r²SCANh predicts that Ba2TiSnO6 (space group No. 25) (+1.5% biaxial strain in the (001) plane, other dimensions held) has a calculated bandgap of 2.85 eV.
HSE06@PBE gives Mo4Te7S (space group No. 8) (+3% biaxial strain in the (001) plane, other dimensions held) (remark: doubtful: the step to a band edge, which was taken from another method's bands, may not hold here) a calculated bandgap of 1.02 eV.
SCAN predicts that an isolated sheet of WHfTe4 (+1% biaxial strain in its plane) has a calculated bandgap of 0.00 eV.
r2SCAN predicts that ilmenite-type LiNbO3 (space group R-3) has a calculated bandgap of 4.42 eV. Experimentally, LiNbO3 (R3c) has a band gap of 4.0 eV (approximate).
SCAN gives Li8SrCaB4O12 (space group P2/m) a calculated bandgap of 5.01 eV.
PBE0@PBE gives an isolated sheet of PtPdS4 (-3% biaxial strain in its plane) a calculated bandgap of 2.34 eV.
GW (G0W0@PBEsol) predicts that 2H-SiGe (+1.2% uniaxial strain along [11-20]) has a calculated bandgap of 0.67 eV. As measured, Si0.5Ge0.5 (alloy, amorphous) has an optical gap of 1.45 eV (film, hydrogenated a-Si,Ge:H, about 50 at.% Ge, glow discharge, Tauc plot).
PBEsol predicts that InFeNP (space group No. 25) (+1.5% biaxial strain in the (001) plane) has a calculated bandgap of 0.00 eV.
LAK gives InAl3P2As2 (space group No. 25) a calculated bandgap of 1.82 eV.
HSE06@PBE predicts that InGaAlP3 (space group No. 44) has a calculated bandgap of 2.15 eV.
HSE06 gives Li2SbNbO6 (space group No. 38) a calculated bandgap of 3.01 eV.
HSE06@PBE gives Al2PSb (space group No. 156) (-1.5% uniaxial strain along [11-20], other dimensions held) a calculated bandgap of 0.91 eV.
GW (G0W0@PBE) predicts that zinc-blende CdS (-0.75% biaxial strain in the (111) plane) has a calculated bandgap of 1.93 eV. When unstrained CdS (sphalerite, F-43m) is measured, the band gap is 2.42 eV (298 K).
HSE06 gives Na2SeO4 (space group No. 70) (+2.4% uniaxial strain along [001]) a calculated bandgap of 5.23 eV.
revPBE predicts that NbMnPb2Si2 (space group C2/m) has a calculated bandgap of 0.00 eV.
GW (G0W0@PBE) gives WZ GaAs a calculated bandgap of 0.84 eV. Experimentally, GaAs (sphalerite, F-43m) has a band gap of 1.42 eV (298 K).
HSE06@PBE gives an isolated sheet of MgGeBr6 a calculated bandgap of 2.73 eV.
r2SCAN predicts that Ga8As5Sb3 (space group No. 8) has a calculated bandgap of 0.00 eV.
GLLB-SC gives SiC (space group No. 8) a calculated bandgap of 1.44 eV. Experiment gives SiC (4H, P63mc) a band gap of 3.25 eV (indirect).
GFN1-xTB (tight binding) predicts that TiSnPt2S8 (space group No. 12) (+1.2% biaxial strain in the (001) plane) (remark: doubtful: it relaxed to a cell whose proportions differ from the given one's by over 8%) has a calculated bandgap of 0.48 eV.
r2SCAN gives willemite-II Si3N4 (space group No. 220) a calculated bandgap of 4.66 eV. In experiments on Si3N4 (amorphous), the band gap is 5.0 eV (298 K).
PBE0@PBE predicts that ZnSnO2 (space group P4mm) has a calculated bandgap of 2.90 eV.
PBE gives GeSi9C2 (space group No. 156) (+2.25% biaxial strain in the (0001) plane, other dimensions held) a calculated bandgap of 0.00 eV.
PBEsol predicts that Pb3O2S (space group No. 164) has a calculated bandgap of 0.00 eV.